Calculated properties

Zr-Pt-Ga compound ZrPt₄Ga₆ in P6̄m2; r²SCAN, harmonic; lowest Γ-point optical phonon frequency (r2SCAN, negative if imaginary): 44 cm-1; frequency of the top phonon branch at Γ at the r2SCAN level, ignoring LO-TO splitting: 228 cm-1; r2SCAN frequency of the softest cell-doubling mode (imaginary shown as negative): 25 cm-1; r²SCAN minimum phonon frequency (negative if imaginary, otherwise set to 0): 0 cm-1; highest frequency in the r²SCAN phonon dispersion: 246 cm-1; mean vibrational frequency from the r²SCAN functional: 133 cm-1
cesium niobium fluoride Cs₂NbF₆ in P3̄m1; harmonic phonons (r²SCAN, with PBEsol+U's Born charges); lowest Γ-point optical phonon frequency (r2SCAN, negative if imaginary): 60 cm-1; frequency of the top phonon branch at Γ at the r2SCAN level, ignoring LO-TO splitting: 580 cm-1; r2SCAN frequency of the softest cell-doubling mode (imaginary shown as negative): 40 cm-1; r²SCAN minimum phonon frequency (negative if imaginary, otherwise set to 0): 0 cm-1; highest frequency in the r²SCAN phonon dispersion: 587 cm-1; mean vibrational frequency from the r²SCAN functional: 202 cm-1
Fe-Ni compound Fe₃Ni in P4/mmm; r²SCAN, harmonic; lowest Γ-point optical phonon frequency (r2SCAN, negative if imaginary): 173 cm-1; frequency of the top phonon branch at Γ at the r2SCAN level, ignoring LO-TO splitting: 305 cm-1; r2SCAN frequency of the softest cell-doubling mode (imaginary shown as negative): -88 cm-1; r²SCAN minimum phonon frequency (negative if imaginary, otherwise set to 0): -88 cm-1; highest frequency in the r²SCAN phonon dispersion: 311 cm-1
strontium hafnium oxide Sr₂Hf₃O₈ in C2/m; r²SCAN, harmonic; lowest Γ-point optical phonon frequency (r2SCAN, negative if imaginary): 89 cm-1; frequency of the top phonon branch at Γ at the r2SCAN level, ignoring LO-TO splitting: 662 cm-1; r2SCAN frequency of the softest cell-doubling mode (imaginary shown as negative): 50 cm-1; r²SCAN minimum phonon frequency (negative if imaginary, otherwise set to 0): 0 cm-1; highest frequency in the r²SCAN phonon dispersion: 671 cm-1; mean vibrational frequency from the r²SCAN functional: 325 cm-1
LaHSiO₃ in P6̄2c; r²SCAN, harmonic; lowest Γ-point optical phonon frequency (r2SCAN, negative if imaginary): 62 cm-1; frequency of the top phonon branch at Γ at the r2SCAN level, ignoring LO-TO splitting: 1155 cm-1; r2SCAN frequency of the softest cell-doubling mode (imaginary shown as negative): 45 cm-1; r²SCAN minimum phonon frequency (negative if imaginary, otherwise set to 0): 0 cm-1; highest frequency in the r²SCAN phonon dispersion: 1208 cm-1; mean vibrational frequency from the r²SCAN functional: 519 cm-1
Sc₆SiSe₅ in C2/m; r²SCAN, harmonic; lowest Γ-point optical phonon frequency (r2SCAN, negative if imaginary): 104 cm-1; frequency of the top phonon branch at Γ at the r2SCAN level, ignoring LO-TO splitting: 385 cm-1; r2SCAN frequency of the softest cell-doubling mode (imaginary shown as negative): 74 cm-1; r²SCAN minimum phonon frequency (negative if imaginary, otherwise set to 0): 0 cm-1; highest frequency in the r²SCAN phonon dispersion: 385 cm-1; mean vibrational frequency from the r²SCAN functional: 182 cm-1
nickel silicide Ni₂Si₃ in P6₃/mmc; r²SCAN, harmonic; lowest Γ-point optical phonon frequency (r2SCAN, negative if imaginary): 104 cm-1; frequency of the top phonon branch at Γ at the r2SCAN level, ignoring LO-TO splitting: 383 cm-1; r2SCAN frequency of the softest cell-doubling mode (imaginary shown as negative): 62 cm-1; r²SCAN minimum phonon frequency (negative if imaginary, otherwise set to 0): 0 cm-1; highest frequency in the r²SCAN phonon dispersion: 425 cm-1; mean vibrational frequency from the r²SCAN functional: 269 cm-1
hafnium zirconium nitride HfZrN₂ in R3̄m; r²SCAN, harmonic; lowest Γ-point optical phonon frequency (r2SCAN, negative if imaginary): 137 cm-1; frequency of the top phonon branch at Γ at the r2SCAN level, ignoring LO-TO splitting: 515 cm-1; r2SCAN frequency of the softest cell-doubling mode (imaginary shown as negative): 89 cm-1; r²SCAN minimum phonon frequency (negative if imaginary, otherwise set to 0): 0 cm-1; highest frequency in the r²SCAN phonon dispersion: 531 cm-1; mean vibrational frequency from the r²SCAN functional: 322 cm-1
Zr7Ta8WC16 in P-1; r²SCAN, harmonic; lowest Γ-point optical phonon frequency (r2SCAN, negative if imaginary): -27 cm-1; frequency of the top phonon branch at Γ at the r2SCAN level, ignoring LO-TO splitting: 694 cm-1; r2SCAN frequency of the softest cell-doubling mode (imaginary shown as negative): -33 cm-1; r²SCAN minimum phonon frequency (negative if imaginary, otherwise set to 0): -33 cm-1; highest frequency in the r²SCAN phonon dispersion: 694 cm-1
Ba6PtTi5O18 in P3m1; r²SCAN, harmonic; lowest Γ-point optical phonon frequency (r2SCAN, negative if imaginary): 43 cm-1; frequency of the top phonon branch at Γ at the r2SCAN level, ignoring LO-TO splitting: 789 cm-1; r2SCAN frequency of the softest cell-doubling mode (imaginary shown as negative): 31 cm-1; r²SCAN minimum phonon frequency (negative if imaginary, otherwise set to 0): 0 cm-1; highest frequency in the r²SCAN phonon dispersion: 789 cm-1; mean vibrational frequency from the r²SCAN functional: 317 cm-1
CaMg3Si4O12 in C2; r²SCAN, harmonic; lowest Γ-point optical phonon frequency (r2SCAN, negative if imaginary): 119 cm-1; frequency of the top phonon branch at Γ at the r2SCAN level, ignoring LO-TO splitting: 1056 cm-1; r2SCAN frequency of the softest cell-doubling mode (imaginary shown as negative): 68 cm-1; r²SCAN minimum phonon frequency (negative if imaginary, otherwise set to 0): 0 cm-1; highest frequency in the r²SCAN phonon dispersion: 1139 cm-1; mean vibrational frequency from the r²SCAN functional: 489 cm-1
rubidium magnesium sulfide Rb₂Mg₂S₃ in C2/m; r²SCAN, harmonic; lowest Γ-point optical phonon frequency (r2SCAN, negative if imaginary): 46 cm-1; frequency of the top phonon branch at Γ at the r2SCAN level, ignoring LO-TO splitting: 416 cm-1; r2SCAN frequency of the softest cell-doubling mode (imaginary shown as negative): 31 cm-1; r²SCAN minimum phonon frequency (negative if imaginary, otherwise set to 0): 0 cm-1; highest frequency in the r²SCAN phonon dispersion: 465 cm-1; mean vibrational frequency from the r²SCAN functional: 182 cm-1
scandium indium nitride Sc₄InN₃ in P6₃/mmc; r²SCAN, harmonic; lowest Γ-point optical phonon frequency (r2SCAN, negative if imaginary): 53 cm-1; frequency of the top phonon branch at Γ at the r2SCAN level, ignoring LO-TO splitting: 586 cm-1; r2SCAN frequency of the softest cell-doubling mode (imaginary shown as negative): 28 cm-1; r²SCAN minimum phonon frequency (negative if imaginary, otherwise set to 0): 0 cm-1; highest frequency in the r²SCAN phonon dispersion: 591 cm-1; mean vibrational frequency from the r²SCAN functional: 324 cm-1
Mg₄Al₃Cr₄SbS₁₆ in P2/m, element: Sb; r²SCAN, harmonic; lowest Γ-point optical phonon frequency (r2SCAN, negative if imaginary): 70 cm-1; frequency of the top phonon branch at Γ at the r2SCAN level, ignoring LO-TO splitting: 413 cm-1; r2SCAN frequency of the softest cell-doubling mode (imaginary shown as negative): 52 cm-1; r²SCAN minimum phonon frequency (negative if imaginary, otherwise set to 0): 0 cm-1; highest frequency in the r²SCAN phonon dispersion: 428 cm-1; mean vibrational frequency from the r²SCAN functional: 251 cm-1
Mo5B6 in Cmmm; r²SCAN, harmonic; lowest Γ-point optical phonon frequency (r2SCAN, negative if imaginary): 112 cm-1; frequency of the top phonon branch at Γ at the r2SCAN level, ignoring LO-TO splitting: 771 cm-1; r2SCAN frequency of the softest cell-doubling mode (imaginary shown as negative): 71 cm-1; r²SCAN minimum phonon frequency (negative if imaginary, otherwise set to 0): 0 cm-1; highest frequency in the r²SCAN phonon dispersion: 785 cm-1; mean vibrational frequency from the r²SCAN functional: 406 cm-1
vanadium molybdenum carbide VMo₂C₂ in R3̄m; r²SCAN, harmonic; lowest Γ-point optical phonon frequency (r2SCAN, negative if imaginary): 108 cm-1; frequency of the top phonon branch at Γ at the r2SCAN level, ignoring LO-TO splitting: 694 cm-1; r2SCAN frequency of the softest cell-doubling mode (imaginary shown as negative): 47 cm-1; r²SCAN minimum phonon frequency (negative if imaginary, otherwise set to 0): 0 cm-1; highest frequency in the r²SCAN phonon dispersion: 694 cm-1; mean vibrational frequency from the r²SCAN functional: 360 cm-1
BaCa(O2)2 in P-1; r²SCAN, harmonic; lowest Γ-point optical phonon frequency (r2SCAN, negative if imaginary): 97 cm-1; frequency of the top phonon branch at Γ at the r2SCAN level, ignoring LO-TO splitting: 929 cm-1; r2SCAN frequency of the softest cell-doubling mode (imaginary shown as negative): -113 cm-1; r²SCAN minimum phonon frequency (negative if imaginary, otherwise set to 0): -113 cm-1; highest frequency in the r²SCAN phonon dispersion: 930 cm-1
Mg-Ru-Ga compound Mg₂RuGa in Fm3̄m; r²SCAN, harmonic; lowest Γ-point optical phonon frequency (r2SCAN, negative if imaginary): 98 cm-1; frequency of the top phonon branch at Γ at the r2SCAN level, ignoring LO-TO splitting: 303 cm-1; r2SCAN frequency of the softest cell-doubling mode (imaginary shown as negative): -59 cm-1; r²SCAN minimum phonon frequency (negative if imaginary, otherwise set to 0): -59 cm-1; highest frequency in the r²SCAN phonon dispersion: 325 cm-1
ruthenium tungsten sulfide RuW₇S₁₆ in Cm; r²SCAN+rVV10, harmonic (remark: relaxed again to a volume 8% larger than its try's); lowest Γ-point optical phonon frequency (r2SCAN, negative if imaginary): 24 cm-1; frequency of the top phonon branch at Γ at the r2SCAN level, ignoring LO-TO splitting: 439 cm-1; r2SCAN frequency of the softest cell-doubling mode (imaginary shown as negative): 16 cm-1; r²SCAN minimum phonon frequency (negative if imaginary, otherwise set to 0): 0 cm-1; highest frequency in the r²SCAN phonon dispersion: 439 cm-1; mean vibrational frequency from the r²SCAN functional: 278 cm-1
yttrium tantalum carbide YTaC₂ in R3̄m; r²SCAN+rVV10, harmonic; lowest Γ-point optical phonon frequency (r2SCAN, negative if imaginary): 132 cm-1; frequency of the top phonon branch at Γ at the r2SCAN level, ignoring LO-TO splitting: 691 cm-1; r2SCAN frequency of the softest cell-doubling mode (imaginary shown as negative): 54 cm-1; r²SCAN minimum phonon frequency (negative if imaginary, otherwise set to 0): 0 cm-1; highest frequency in the r²SCAN phonon dispersion: 691 cm-1; mean vibrational frequency from the r²SCAN functional: 350 cm-1
HfSe₂S in P2₁/m; r²SCAN+rVV10, harmonic; lowest Γ-point optical phonon frequency (r2SCAN, negative if imaginary): -7 cm-1; frequency of the top phonon branch at Γ at the r2SCAN level, ignoring LO-TO splitting: 332 cm-1; r2SCAN frequency of the softest cell-doubling mode (imaginary shown as negative): -8 cm-1; highest frequency in the r²SCAN phonon dispersion: 344 cm-1
Ir-Be-Ga compound Ir₂BeGa in Fm3̄m, element: Be; r²SCAN, harmonic; lowest Γ-point optical phonon frequency (r2SCAN, negative if imaginary): 160 cm-1; frequency of the top phonon branch at Γ at the r2SCAN level, ignoring LO-TO splitting: 349 cm-1; r2SCAN frequency of the softest cell-doubling mode (imaginary shown as negative): 97 cm-1; r²SCAN minimum phonon frequency (negative if imaginary, otherwise set to 0): 0 cm-1; highest frequency in the r²SCAN phonon dispersion: 396 cm-1; mean vibrational frequency from the r²SCAN functional: 209 cm-1
bismuth iridium oxide Bi₅Ir₂O₁₂ in C2/m; r²SCAN, harmonic; lowest Γ-point optical phonon frequency (r2SCAN, negative if imaginary): -56 cm-1; frequency of the top phonon branch at Γ at the r2SCAN level, ignoring LO-TO splitting: 623 cm-1; r2SCAN frequency of the softest cell-doubling mode (imaginary shown as negative): -73 cm-1; r²SCAN minimum phonon frequency (negative if imaginary, otherwise set to 0): -73 cm-1; highest frequency in the r²SCAN phonon dispersion: 623 cm-1
calcium platinum oxide Ca₄PtO₆ in R3̄c; r²SCAN, harmonic; lowest Γ-point optical phonon frequency (r2SCAN, negative if imaginary): 113 cm-1; frequency of the top phonon branch at Γ at the r2SCAN level, ignoring LO-TO splitting: 628 cm-1; r2SCAN frequency of the softest cell-doubling mode (imaginary shown as negative): 68 cm-1; r²SCAN minimum phonon frequency (negative if imaginary, otherwise set to 0): 0 cm-1; highest frequency in the r²SCAN phonon dispersion: 647 cm-1; mean vibrational frequency from the r²SCAN functional: 316 cm-1
silver magnesium fluoride Ag₃MgF₆ in P2₁/c; harmonic phonons (r²SCAN, with PBEsol+U's Born charges); lowest Γ-point optical phonon frequency (r2SCAN, negative if imaginary): 43 cm-1; frequency of the top phonon branch at Γ at the r2SCAN level, ignoring LO-TO splitting: 468 cm-1; r2SCAN frequency of the softest cell-doubling mode (imaginary shown as negative): -2 cm-1; highest frequency in the r²SCAN phonon dispersion: 513 cm-1
BaGa₂As₂O₇ in R32; r²SCAN, harmonic; lowest Γ-point optical phonon frequency (r2SCAN, negative if imaginary): 44 cm-1; frequency of the top phonon branch at Γ at the r2SCAN level, ignoring LO-TO splitting: 962 cm-1; r2SCAN frequency of the softest cell-doubling mode (imaginary shown as negative): 17 cm-1; r²SCAN minimum phonon frequency (negative if imaginary, otherwise set to 0): 0 cm-1; highest frequency in the r²SCAN phonon dispersion: 989 cm-1; mean vibrational frequency from the r²SCAN functional: 342 cm-1
BeCdSi₂As₄ in I4̄; r²SCAN, harmonic; lowest Γ-point optical phonon frequency (r2SCAN, negative if imaginary): 78 cm-1; frequency of the top phonon branch at Γ at the r2SCAN level, ignoring LO-TO splitting: 472 cm-1; r2SCAN frequency of the softest cell-doubling mode (imaginary shown as negative): 56 cm-1; r²SCAN minimum phonon frequency (negative if imaginary, otherwise set to 0): 0 cm-1; highest frequency in the r²SCAN phonon dispersion: 478 cm-1; mean vibrational frequency from the r²SCAN functional: 242 cm-1
zirconium titanium nitride ZrTi₄N₆ in C2/m; r²SCAN, harmonic; lowest Γ-point optical phonon frequency (r2SCAN, negative if imaginary): 108 cm-1; frequency of the top phonon branch at Γ at the r2SCAN level, ignoring LO-TO splitting: 691 cm-1; r2SCAN frequency of the softest cell-doubling mode (imaginary shown as negative): 84 cm-1; r²SCAN minimum phonon frequency (negative if imaginary, otherwise set to 0): 0 cm-1; highest frequency in the r²SCAN phonon dispersion: 691 cm-1; mean vibrational frequency from the r²SCAN functional: 385 cm-1
L12 CoNi₃ in Pm3̄m; r²SCAN, harmonic; lowest Γ-point optical phonon frequency (r2SCAN, negative if imaginary): 208 cm-1; frequency of the top phonon branch at Γ at the r2SCAN level, ignoring LO-TO splitting: 287 cm-1; r2SCAN frequency of the softest cell-doubling mode (imaginary shown as negative): 150 cm-1; r²SCAN minimum phonon frequency (negative if imaginary, otherwise set to 0): 0 cm-1; highest frequency in the r²SCAN phonon dispersion: 297 cm-1; mean vibrational frequency from the r²SCAN functional: 204 cm-1
potassium lead vanadium oxide KPbVO₄ in Pnma; r²SCAN, harmonic; lowest Γ-point optical phonon frequency (r2SCAN, negative if imaginary): -24 cm-1; frequency of the top phonon branch at Γ at the r2SCAN level, ignoring LO-TO splitting: 899 cm-1; r2SCAN frequency of the softest cell-doubling mode (imaginary shown as negative): -22 cm-1; r²SCAN minimum phonon frequency (negative if imaginary, otherwise set to 0): -24 cm-1; highest frequency in the r²SCAN phonon dispersion: 918 cm-1
calcium tin oxide Ca₂SnO₄ in Pbam; r²SCAN, harmonic; lowest Γ-point optical phonon frequency (r2SCAN, negative if imaginary): 107 cm-1; frequency of the top phonon branch at Γ at the r2SCAN level, ignoring LO-TO splitting: 623 cm-1; r2SCAN frequency of the softest cell-doubling mode (imaginary shown as negative): 67 cm-1; r²SCAN minimum phonon frequency (negative if imaginary, otherwise set to 0): 0 cm-1; highest frequency in the r²SCAN phonon dispersion: 654 cm-1; mean vibrational frequency from the r²SCAN functional: 333 cm-1
α-NbO2 in I41/a; r²SCAN, harmonic; lowest Γ-point optical phonon frequency (r2SCAN, negative if imaginary): 72 cm-1; frequency of the top phonon branch at Γ at the r2SCAN level, ignoring LO-TO splitting: 777 cm-1; r2SCAN frequency of the softest cell-doubling mode (imaginary shown as negative): 58 cm-1; r²SCAN minimum phonon frequency (negative if imaginary, otherwise set to 0): 0 cm-1; highest frequency in the r²SCAN phonon dispersion: 778 cm-1; mean vibrational frequency from the r²SCAN functional: 361 cm-1